Computed values

We ran r²SCAN on intermetallic LaRhIr<sub>2</sub>Al<sub>4</sub> (space group No. 166) and found that its mean imaginary dielectric constant ε₂ due to interband transitions at wavelengths of 800 to 2500 nm is 31.
When intermetallic VPd<sub>3</sub>Au<sub>12</sub> (space group No. 123) is calculated with r²SCAN, the n(V 3d) per atom summed over filled states is 3.8, the centre of gravity of the occupied V 3d states with respect to the Fermi energy is -1.35 eV, the n(Pd 4d) per atom summed over filled states is 9.5, the centre of gravity of the occupied Pd 4d states with respect to the Fermi energy is -2.02 eV, the n(Au 5d) per atom summed over filled states is 9.7 and the centre of gravity of the occupied Au 5d states with respect to the Fermi energy is -4.30 eV.
When cesium silver iron fluoride (Cs<sub>2</sub>AgFe<sub>3</sub>F<sub>12</sub>) (space group No. 2) is calculated with HSE06, the calculated smallest direct gap is 3.01 eV.
When manganese selenide (MnSe<sub>2</sub>) (space group No. 64) is calculated with r²SCAN+rVV10, the reflectance at 450 nm is 46 %, the reflectance at 550 nm is 41 %, the reflectance at 633 nm is 43 % and the reflectance at 650 nm is 43 %.
When K<sub>3</sub>Al(PO<sub>4</sub>)<sub>2</sub> (space group No. 12) is calculated with r²SCAN, the calculated smallest direct gap is 6.20 eV.
When manganese tantalum sulfide (MnTa<sub>2</sub>S<sub>6</sub>) (space group No. 12) is calculated with r²SCAN+rVV10, the V<sub>zz</sub> at the Mn nucleus is 3.90 ×10²¹ V/m², the Mn quadrupolar asymmetry parameter η<sub>Q</sub> is 0.80, the absolute value of the nuclear quadrupole coupling constant of manganese is 31.1 MHz, the highest nuclear quadrupole resonance frequency of manganese is 8.52 MHz, the V<sub>zz</sub> at the Ta nucleus is -9.50 ×10²¹ V/m² and the Ta quadrupolar asymmetry parameter η<sub>Q</sub> is 0.67.
We ran r²SCAN on intermetallic ScHf<sub>3</sub>Zn<sub>8</sub> (space group No. 156) and found that its worst-axis ρ<sub>0λ</sub> is 20.0 ×10⁻¹⁶ Ω m² and its spin polarization P of the electric current is -15 %.
We ran r²SCAN on ScHf2InC (space group P4/mmm) and found that its reflectance at 450 nm is 55 %, its reflectance at 550 nm is 49 %, its reflectance at 633 nm is 45 % and its reflectance at 650 nm is 44 %.
When Sb<sub>2</sub>PoSe<sub>2</sub> (space group No. 160) is calculated with r²SCAN+rVV10, the V<sub>zz</sub> at the Po nucleus is 15.7 ×10²¹ V/m² and the Po quadrupolar asymmetry parameter η<sub>Q</sub> is 0.00.
When potassium niobium oxide (KNb<sub>8</sub>O<sub>14</sub>) (space group No. 55) is calculated with r²SCAN, the incompressibility K is 183 GPa.
We ran r²SCAN on iron antimonide (FeSb<sub>2</sub>) (space group No. 140) and found that its dip position in the reflection spectrum is 480 nm and its reflectivity at the dip wavelength is 60 %.
We ran r²SCAN on Zn<sub>3</sub>(PO<sub>4</sub>)<sub>2</sub> (space group No. 2) and found that its V<sub>zz</sub> at the P nucleus is -1.73 ×10²¹ V/m² and its P quadrupolar asymmetry parameter η<sub>Q</sub> is 0.13.
When Y2V3O9 (space group P21) is calculated with r²SCAN+U, the spin splitting between the valence band edges is 1.68 eV and the CBM offset between the two spin channels is 0.54 eV.
We ran r²SCAN+U on RaCr(PO<sub>4</sub>)<sub>2</sub> (space group No. 12) and found that its Cr-projected spin moment magnitude from a calculation with spin-orbit coupling is 1.78 μB and its spin contribution to the total magnetic moment with SOC is 2.00 μB per formula unit.
When intermetallic V<sub>2</sub>AuAl (space group No. 123) is calculated with r²SCAN, the plasma frequency ω<sub>p</sub> is 3.88 eV, the root mean square (RMS) electron velocity on the Fermi surface is 4.83 ×10⁵ m/s, the ρ·λ is 16.7 ×10⁻¹⁶ Ω m², the min. plasma freq. is 3.04 eV, the largest intraband plasma frequency is 4.24 eV and the resistivity–mean free path product along the best axis is 14.0 ×10⁻¹⁶ Ω m².
When Rb2CeBr4Cl2 (space group C2/m) is calculated with r²SCAN+rVV10, the barycentre of the filled part of the Br 4p band referenced to the valence band edge E<sub>v</sub> is -1.04 eV, the n(Cl 3p) per atom summed over filled states is 5.4 and the barycentre of the filled part of the Cl 3p band referenced to the valence band edge E<sub>v</sub> is -1.57 eV.
When cesium lithium telluride (Cs<sub>2</sub>Li<sub>12</sub>Te<sub>7</sub>) (space group No. 147) is calculated with r²SCAN+rVV10, the volume per atom is 25.0 Å3/atom.
When ScRhPdGa (space group I-4m2) is calculated with r²SCAN, the unscreened Drude plasma energy is 4.96 eV, the smallest eigenvalue of the unscreened plasma frequency tensor is 2.63 eV, the lowest plasmon energy is 13.67 eV, the opaque-surface solar absorptance α<sub>sol</sub> is 43 %, the visible transmittance T<sub>vis</sub> at a film thickness of 10 nm is 29 % and the spectral width of the hyperbolic regime is 0.00 eV.
When intermetallic CrFeAl<sub>12</sub> (space group No. 38) is calculated with r²SCAN, the chromium 3d density of states at the Fermi energy per eV per chromium atom is 0.84, the iron 3d density of states at the Fermi energy per eV per iron atom is 0.51 and the aluminum 3p density of states at the Fermi energy per eV per aluminum atom is 0.15.
We ran r²SCAN+U on bismuth nickel rhodium oxide (BiNiRhO<sub>6</sub>) (space group No. 102) and found that its maximum spin moment within an atomic sphere is 1.65 μB and its energy of the lowest competing magnetic order relative to the lowest altermagnetic order is -22 meV per magnetic atom.
We ran r²SCAN on Ca<sub>6</sub>N<sub>3</sub>IF<sub>2</sub> (space group No. 164) and found that its m<sub>n</sub>* parallel to the (001) plane is 0.50 mₑ and its m<sub>e</sub>* along c is 0.54 mₑ.
When orthorhombic AuSc2N (space group Cmcm) is calculated with r²SCAN, the g(E<sub>F</sub>) is 0.62 per eV per atom.
We ran r²SCAN+rVV10 on strontium scandium aluminum telluride (Sr<sub>2</sub>ScAlTe<sub>5</sub>) (space group No. 36) and found that its effective mass of holes in the b direction is 0.83 mₑ, its hole eff. mass (a direction) is 0.91 mₑ and its hole effective mass along [001] is 1.0 mₑ.
We ran r²SCAN+rVV10 on thallium chromium plutonium telluride (Tl<sub>3</sub>Cr<sub>2</sub>PuTe<sub>6</sub>) (space group No. 12) and found that its Cr-projected spin moment magnitude from a calculation with spin-orbit coupling is 3.30 μB, its Pu-projected spin moment magnitude from a calculation with spin-orbit coupling is 4.76 μB, its Te-projected spin moment magnitude from a calculation with spin-orbit coupling is 0.14 μB and its spin contribution to the total magnetic moment with SOC is 10.92 μB per formula unit.